Simulation summary

We ran MACE-MPA-0 (machine-learned potential) on orthorhombic Ti2Mo2CN (space group Cmmm) and found that its formation energy is -0.74 eV/atom.

We ran DFT-PBEsol on hexagonal HfV (space group P-6m2) and found that its density is 10.75 g/cm³, its mean distance to the nearest neighbour is 2.838 Å, its lattice constant a is 3.023 Å, its lattice constant c is 4.476 Å and its mean distance from the V site to its 12 nearest neighbours is 2.931 Å.

We ran PET-OMat-S (machine-learned potential) on NbBGe2 (space group P3m1) and found that its formation energy is 0.31 eV/atom.

We ran PBE+U on hexagonal KNiAs3O9 (space group P-6c2) and found that its net magnetic moment is 0.00 μB/atom.

We ran DFT-r2SCAN on trigonal HfNbN2 (space group P-3m1) and found that its volume is 11.1 Å³/atom.

When trigonal Zr2CN (space group P3m1) is calculated with DFT-r2SCAN, the theoretical band gap is 0.00 eV.

When trigonal CdSiCS (space group P3m1) (-0.5% uniaxial strain along [0001]) is calculated with DFT-r2SCAN, the theoretical smallest direct gap is 1.211 eV.

We ran WC on Cd2SSe (space group C2/m) (-0.75% biaxial strain in the (100) plane) and found that its volume is 20.8 Å³/atom.

When unstrained MgSiO3 (enstatite, Pbca) is measured, the band gap is 8.8 eV (300 K, normal-incidence specular reflectance). We ran DFT-HSE06 on akimotoite (MgSiO3) (space group R-3) (-3% biaxial strain in the (0001) plane) and found that its theoretical band gap is 8.17 eV.

We ran DFT-PBEsol on monoclinic TaNbO5 (space group P2/m) (-1.5% biaxial strain in the (100) plane) and found that its lattice constant a is 5.680 Å, its lattice constant b is 3.505 Å, its lattice constant c is 11.80 Å, its density is 5.001 g/cm³, its mean distance to the nearest neighbour is 1.856 Å and its shortest distance from Ta to its first shell of neighbours is 1.818 Å.

We ran PET-OMAD-S (machine-learned potential) on TlSe-type InGaSe2 and found that its volume is 24.6 Å³/atom.

When Al2AsSb (space group P3m1) (+4.5% uniaxial strain along [1-100], other dimensions held) is calculated with DFT-r2SCAN, the theoretical smallest direct gap is 0.299 eV.